Calculated properties

Cu2FeO2(BO3) ludwigite; r2SCAN+U; K0 147 GPa
In8BiP7 (space group F-43m); r2SCAN+rVV10; K0 64 GPa